{"formula": "a free-standing (10-10) film of 6 cation layers cut from wurtzite (P63mc) GaN", "case": "2×1 cell, bare, doped with 1 In for Ga per 33 Å² cell, dopants in the outermost cation layer", "xc": "r2SCAN on r2SCAN+rVV10 geometries", "remark": "not checked against measurements", "solution energy (taking up wurtzite InN and giving off wurtzite GaN) [eV per In]": 0.135, "vacuum-level offset of the doped film minus that of the undoped film (dopant-side face relative to the opposite face) [eV]": -0.52}
{"formula": "gas-phase reaction Al(CH3)3 + HOSiH2OSiH2OH → Al(OSiH2OSiH2OH)(CH3)2 + CH4", "case": "path: direct proton transfer from the second OH; second reactant: a molecular model of a pair of neighbouring silanols; surface modeled: silica", "xc": "CCSD(T)//ωB97X-D3(BJ)", "remark": "not checked against measurements", "enthalpy of activation at 298 K (singlet pathway, from separated reactants) [kJ/mol]": -28.9}
{"formula": "a-In–Ga–Zn–O with cation ratio In:Ga:Zn = 5:1:3", "case": "random O atom, defectless", "xc": "LAK with a full core hole on r2SCAN geometries", "remark": "such values missed their lab check; a learned potential made the glass", "site-averaged O K-edge XANES onset energy (48 sites, 0.25 Mb cross-section criterion, 1 eV broadening, energy scale aligned with the measured ZnO peak) [eV]": 531.72, "lowest O K-edge XAS onset energy among 48 sites (at a cross section of 0.25 Mb, broadened by 1 eV, aligned to the experimental ZnO peak) [eV]": 530.94, "photon energy at which the O K-edge absorption cross-section rises to 0.25 Mb (highest of 48 sites, 1 eV broadening, calibrated on the experimental ZnO peak) [eV]": 533.01, "1σ scatter of the O K-edge XAS onset over 48 sites [eV]": 0.45, "onset energy of oxygen K-shell absorption (0.25 Mb crossing, 1 eV spectral broadening, calibrated with the measured ZnO peak, average of the 6 atoms with bonds to 2 In and 1 Ga) [eV]": 531.90}
{"formula": "a single Mn adatom on Ag(111) under 3% of biaxial tension", "xc": "RPBE", "remark": "the same calculation in r2SCAN+rVV10 missed its lab check on metal adatoms", "adsorption energy relative to the free atom (negative = bound) [eV]": -1.467}
{"formula": "amorphous gallium zinc oxide with an atomic Ga:Zn ratio of 2:1", "case": "Ga atom (bonded to 4 O; 3.72 Å from the defect) at interstitial H (charge +1; as a hydroxyl; nearest metals Zn at 2.4 Å, Zn at 2.5 Å, Ga at 2.6 Å, Zn at 2.7 Å and Ga at 3.0 Å)", "xc": "LAK on r2SCAN geometries", "remark": "such values missed their lab check; a learned potential made the glass; includes a lasting rearrangement of the glass", "quadrupole interaction constant C_Q of the ⁷¹Ga nucleus [MHz]": -20.5}
{"formula": "*NH3 → *NH2 + *H on Ir(111) predosed with chlorine to 7.8 atoms nm⁻²", "case": "lateral cell area: 1.03 nm²", "xc": "harmonic transition-state theory on optB88-vdW//rev-vdW-DF2", "remark": "the same calculation in rev-vdW-DF2 missed its lab check on clean surfaces' barriers; the layer rearranges into a higher form than its reference, and a lower one may exist; the search may have missed a lower arrangement of the layer", "lg(k_fwd/s⁻¹) at 200 °C": -6.2, "lg(k_fwd/s⁻¹) at 300 °C": -2.7, "lg(k_fwd/s⁻¹) at 400 °C": -0.3, "log10(k_rev/s⁻¹) at 300 °C, per site at unit coverages": 9.3, "log10 of the reactive sticking coefficient at 300 °C, neglecting site blocking by the layer": -6.4}
{"formula": "monoclinic HfO2", "sg": "P21/c", "case": "C on O's site next to Zr on Hf's site, charge +3, spin 1/2, on the O site with 3 Hf at a mean 2.08 Å, about C1 symmetry, nucleus: Hf with 6 O at 2.06 to 2.19 Å and 1 C at 2.31 Å, 2.31 Å from the atom with the most spin", "xc": "r2SCAN on HSE06 geometries", "remark": "the isotropic part lacks core polarization", "isotropic hyperfine coupling constant of ¹⁷⁷Hf [MHz]": 15.8, "dipolar ¹⁷⁷Hf hyperfine coupling constant T (A∥ = a_iso + 2T) [MHz]": 10.4}
{"formula": "gas-phase dissociative electron attachment e⁻ + AsH(OiPr)2 → As(OiPr)2⁻ + H", "xc": "ωB97M-V//ωB97X-D3(BJ)", "remark": "not checked against measurements", "thermodynamic energy threshold E_thr at 0 K [eV]": 1.85}
{"formula": "2H-phase MoTe2 (P63/mmc) with 2.08% Ge-for-Te substitution (dopant concentration 5.4×10²⁰ cm⁻³)", "case": "bulk layered phase, periodic dopants (q = 0), cell fixed to the undoped r2SCAN+rVV10 lattice", "xc": "r2SCAN+rVV10", "remark": "not checked against measurements", "average relative change in lattice parameter for an unconstrained cell [%]": 0.007, "lattice strain Δc/c₀ at zero stress [%]": -0.202, "eigenstrain perpendicular to the c axis [%]": 0.112, "ratio of linear lattice strain to dopant concentration, ε/N [Å3]": 0.13, "calculated strain-induced band-gap shift (dopant lattice strain only) [eV]": -0.014}
{"formula": "HfZrO4", "sg": "Pc, No. 7", "case": "Pt_{Hf} center, polar orthorhombic phase, Hf and Zr in alternate (001) planes, charge -3, spin 1/2, about C1 symmetry, nucleus: O with 1 Hf at 1.99 Å, 1 Zr at 2.07 Å and 1 Pt at 2.26 Å, 2.26 Å from the atom with the most spin", "xc": "PBEsol on HSE06 geometries", "remark": "this charge is never the stable one", "a_iso(¹⁷O) [MHz]": -85.3, "uniaxial hyperfine constant b of the oxygen-17 nucleus (A∥ = a + 2b) [MHz]": -22.6, "e²qQ/h for ¹⁷O [MHz]": -3.87, "∫(ρ↑ − ρ↓) dV over the atom's Voronoi cell [electrons]": 0.150}
{"formula": "hydroxylated monoclinic ZrO2(-111), with 4.5 bridging OH per nm²", "case": "reaction O-H* + Zr(OMe)4 → O-Zr(OMe)3* + MeOH (first ligand exchange), 1.33 nm² cell", "xc": "r2SCAN+rVV10", "vacuum-aligned highest occupied eigenvalue of the slab in the final state without any gas-phase product [eV]": -6.11, "position of the reacted slab's lowest empty electronic state relative to E_vac after release of any product gas [eV]": -1.67, "change in slab dipole per cell along the outward normal from before to after the step, once any volatile product has left [e Å]": 0.31}
{"formula": "F⁻-induced Mo–O bond scission in the MoO3 model cluster MoO2(OH)-OMoO2OH in water", "case": "extra explicit waters: 4, etchant: 1 M, path: new group binds to the metal first", "xc": "PBE0-D3(BJ)/SMD//B3LYP-D4", "remark": "this method missed its lab check; the change with temperature is unreliable; the metal has fewer neighbors than in many solids, so may react far more easily than its film; the metal may hold too few waters; ωB97M-V's barriers on metals are below measured ones; forms with a further bridge, which can be much lower, were left out", "lg(k/s⁻¹) per bond from Eyring theory at 80 °C and c(etchant) = 1 mol/L": 8.7}
{"formula": "cubic diamond (C)", "case": "Tc_{C} center, charge 0, spin 1/2, about D2d symmetry, nucleus: C with 4 C at 1.52 to 1.55 Å, 3.92 Å from the atom with the most spin, mean of 4 alike", "xc": "r2SCAN on HSE06 geometries", "remark": "in a test radical the isotropic part was over 25% off the all-electron value", "¹³C Fermi contact term a [MHz]": 4.03, "anisotropic ¹³C HFC A_aniso (A∥ = A_iso + 2A_aniso) [MHz]": 0.80}
{"formula": "SiO2 on 4H-SiC(0001) and (000-1)", "case": "C atom (bonded to 4 Si at 1.78 to 1.87 Å; 2.7 Å from the defect's centre; 1.6 Å into the 4H-SiC from the interface at the Si face (0001) of 4H-SiC) at interstitial H (charge -1; 0.6 Å into the amorphous SiO2 from the interface at the Si face (0001) of 4H-SiC) in a stack", "xc": "PBEsol ΔSCF on HSE06 geometries", "remark": "atoms' shifts narrowly missed their lab check; one small model of the interface; atoms move off their sites", "initial-state component of the C 1s binding-energy shift, referenced to the average peak position inside pristine 4H-SiC [eV]": -1.35, "final-state contribution to the C 1s core-level shift relative to the mean line inside defect-free 4H-SiC [eV]": 0.16}
{"formula": "Al2SbAs", "sg": "P-4m2, No. 115", "case": "O_{Sb} center, alloy with ordered site occupancies", "xc": "DD-RSH-CAM", "remark": "spin-orbit coupling matters here, and is left out; this method missed its lab check", "trap level E_t − E_v (1-/1+) [eV]": 0.55, "trap depth E_c − E_t (1-/1+) [eV]": 0.87}
{"formula": "extra Ir atom in organosilicate glass (SiCOH) with one methyl group to three Si", "case": "q = 0, average of the lowest-energy sites of the cells", "xc": "DD-PBE0 on r2SCAN geometries", "remark": "not checked against measurements; the glass is a bond-switching model", "solution energy relative to a free iridium atom [eV]": -2.02}